We ran RPBE ΔSCF on r²SCAN+rVV10 geometries on a surface Co atom (bonded to 9 Co, and to Co of the adsorbate; 0.1 Å below the adsorbate-free surface's top heavy atom; one of 2 alike) beside intact adsorbed CoCp2 on clean (0001) surface of cobalt (coverage 1.19 per nm²) (remark: its lab check passed, but had no case like this; partly dissociated, with a bond stretched by over 18%; at best metastable, as a reacted form is lower; about the mean of a spin-split line) and found that its core-level Co 2p3/2 binding-energy shift (relative to the substrate's own line) is 0.03 eV.